Computed values

BeGaAlO₄ [Pnma, orthorhombic]; DFT (r2SCAN); bulk modulus: 229 GPa